gaseous ZnEt2(NH3), name: amminediethylzinc
functional: ωB97M-V//ωB97X-D3(BJ)
change in the cation's energy on relaxing from the neutral's geometry: -0.80 eV

HCOOH* dissociation to CHOH* + O* on CO/Rh(111) with 9.9 CO species/nm², in-plane cell area 1.01 nm²
functional: RPBE//rev-vdW-DF2
remark: the barrier may be too high, as the path starts above the reactants' lowest state; the clean surface's value is doubtful
energy of the transition state less that on the clean surface, both relative to the gas: 1.41 eV

free pair of neutral iodine and thallium atoms, lowest-energy state found, with respect to the isolated atoms
functional: scalar-relativistic Hartree-Fock
remark: not checked against measurements; lacks spin-orbit coupling, which matters here
interaction energy (2 Å apart): 5.183 eV
interaction energy (2.2 Å apart): 0.864 eV
interaction energy (2.4 Å apart): -1.230 eV

a-SiO<sub>2</sub> slab with 4.1 surface OH per nm², MoCl5 adsorbed on a full inhibitor layer of butylphosphonic acid (bound by BuPO3H2 + OH* → PC4H10O3* + H2O; 3.4 per nm²), A = 1.45 nm² per cell
functional: transition-state theory on HSE06-D3(BJ)//r2SCAN+rVV10
remark: not checked against measurements; one patch of a glass that a learned potential made; the slab has a lower form; with estimated vibrations
Arrhenius activation energy of molecular desorption (400 °C): 0.65 eV
log10 of the rate constant of molecular desorption in s⁻¹ (250 °C): 10.3
log10 of the rate constant of molecular desorption in s⁻¹ (400 °C): 11.7
log10 of the rate constant of molecular desorption in s⁻¹ (550 °C): 12.6

the reaction Ru(C2H5)Cl(CO)3* → Ru(C2H4)Cl(CO)3* + H* on Ru(0001)
functional: RPBE//rev-vdW-DF2
remark: this method puts whole depositions too far uphill; a ligand is bound by another atom than usual
reaction energy (each species adsorbed separately): -0.32 eV

dissociative electron attachment to gas-phase Zn(SiCl<sub>3</sub>)Cl yielding Cl⁻ and Zn(SiCl<sub>3</sub>)
functional: r2SCAN-D4//ωB97X-D3(BJ)
remark: not checked against measurements
thermochemical threshold energy at 0 K: 0.89 eV

non-crystalline In-Zn oxide of metal composition In:Zn = 1:5, O atom (bonded to 4 Zn; 3.39 Å from the defect) at an O vacancy (charge +2; the missing O was bonded to 4 Zn; nearest metals Zn at 1.7 Å, Zn at 2.1 Å, Zn at 2.9 Å, Zn at 2.9 Å and Zn at 3.0 Å)
functional: r²SCAN
remark: such values missed their lab check; a learned potential made the glass
quadrupole coupling C_Q of ¹⁷O: -1.83 MHz
field-gradient asymmetry η: 0.16

monoclinic HfO<sub>2</sub> of space group P21/c doped with Gd at a 6.25% cation-site fraction and F at a 3.12% anion-site fraction, zero stress, one Hf<sub>30</sub>Gd<sub>2</sub>O<sub>62</sub>F<sub>2</sub> special quasirandom structure (SQS)
functional: HSE06
mean static permittivity (at fixed strain): 16.9
lowest principal static permittivity (at fixed strain): 14.5
middle principal static permittivity (at fixed strain): 17.3
highest principal static permittivity (at fixed strain): 18.9